DFT results

In experiments on Al2O3 (α-Al2O3 (trigonal), R-3c), the Debye temperature is 1035 K (single crystal, 300 K, from elastic constants, from Hill average moduli, resonance). Calculations on theta-alumina with PET-OMAD-S (machine-learned potential) yield a Debye temperature (elastic) of 841.9 K.
Calculations on hafnium tungsten carbide (HfW2C2) [#71] with PBEsol yield a Debye temperature (elastic) of 417.0 K.
Calculations on ZnMg2S2Se [#36] with PBEsol yield a Debye temperature (elastic) of 299.5 K.
Calculations on calcium cadmium oxide (CaCdO2) [#166] with PBEsol yield a Debye temperature (elastic) of 437.2 K.
With LDA, we obtain for beta-CsSiH3 a Debye temperature (elastic) of 180.8 K.
Calculations on strontium tin sulfide (SrSnS2) [#123] with HSE06 yield a Debye temperature (elastic) of 299.6 K.
With PBEsol, we obtain for magnesium metaborate (MgB2O4) [#15] a Debye temperature (elastic) of 874.9 K.
Calculations on HfTiWSn [P4mm] with PBEsol yield a Debye temperature (elastic) of 284.5 K.